hexagonal N₂WZr (P6̄m2), neutral native W interstitial, 32-atom simulation cell by r2SCAN => maximum host-atom displacement 1.227 angstrom
orthorhombic ordered Mg₀.₅Hg₀.₅S (Pna2₁) by PET-OMat-S (machine-learned potential) (remark: without LO-TO splitting) => highest optical phonon frequency at Γ 339 cm-1
monoclinic IrLa₆O₁₄Rh (C2/m) by r2SCAN (remark: doubtful) => cell volume per atom 14 Å³/atom
orthorhombic TaTi₃ (Imm2) by HSE06 (remark: doubtful: it includes the strain energy of another functional's geometry) => formation enthalpy 0.1 eV/atom
(112̄0) hexagonal CrMoN₄Ta₂ surface (P6̄m2), slab thickness = 5.7 Å by HSE12s => calculated energy band gap 0.0 eV
tetragonal Al₄IrNi₂Rh (P4/mmm), Co substituting for Ni, sublattice concentration 1/8 by PBEsol => unit cell dimension a 2.936 angstrom, lattice constant c 11.60 angstrom, ⟨d_NN⟩ (dopant site, 8-fold coordination) 2.484 angstrom, relative change in volume per atom -0.234 %
InAl3PAs3 (P3m1), (11-20) surface, 8.1 Å film by LDA => ionisation energy 5.5 eV
tetragonal C₅GeSi₆ (P4̄m2), neutral C vacancy defect (site 3 of 3), 48-atom simulation cell by r2SCAN => mean radial shift ⟨Δr⟩ of the defect's first neighbours (negative if inward) -0.045 angstrom, maximum host-atom displacement 0.091 angstrom